Calculations on ScV₂Ga₄ [I4/mmm] with r2SCAN meta-GGA yield a mean phonon frequency (Sc) of 192 cm-1, a mean phonon frequency (V) of 231 cm-1 and a mean phonon frequency (Ga) of 165 cm-1.

Calculations on Ag₂NiScF₇ [Imm2] with r²SCAN+U (remark: without LO-TO splitting) yield a highest zone-center phonon of 561 cm⁻¹.

With r2SCAN meta-GGA, we obtain for ZrAu₃ [Pmmn] a rms displacement along one axis at 0 K (Zr) of 0.037 Å and a rms displacement along one axis at 0 K (Au) of 0.033 Å.

With r2SCAN meta-GGA, we obtain for RbAu(SO₄)₂ [P1̄] (remark: without LO-TO splitting) a highest zone-center phonon of 1303 cm⁻¹.